formula, functional, CBM of the second layer relative to the first layer [eV], VBM of the first layer relative to the second layer [eV], calculated band gap of the first layer [eV], calculated band gap of the second layer [eV]
"GaAs1−xSbx (x = 0.5625)–InxGa1−xAs (x = 0.125) heterointerface, (001) orientation, at the in-plane lattice constant of In0.125Al0.875As", HSE06 with spin–orbit coupling, -0.385, 0.622, 0.786, 1.02
"Si1−xSnx (x = 0.09375)–Si heterointerface, (001) orientation, at the in-plane lattice constant of Si0.5Ge0.5", HSE06 with spin–orbit coupling, -0.194, 0.147, 0.839, 0.793